DFT results

Crystal, Case, Theory, Remark, Result
reaction Cu(dmap)2* → Cu(dmap)* + dmap* on Al-terminated θ-CuAl2(001) precovered with 5.5 CH3 per nm², "1.83 nm² cell, dmap: 1-dimethylamino-2-propoxide", rev-vdW-DF2, "the surface itself rearranges; the layer rearranges into a higher form than its reference, and a lower one may exist", "length of the breaking Cu-O bond in the transition state 2.86 Å; abs(ν_imag) at the TS, rigid slab 46 1/cm; Q_ads^TS (Bader, net) -2.13 e; ΔZPE‡ (forward) -0.01 eV"
reaction CuO(dmap)* → Cu(dmap)* + O* on Cu(111), dmap: 1-dimethylamino-2-propoxide, rev-vdW-DF2, the saddle has no imaginary mode on a rigid slab, "length of the breaking Cu-O bond in the transition state 2.65 Å; Q_ads^TS (Bader, net) -1.17 e; ΔZPE‡ (forward) -0.01 eV"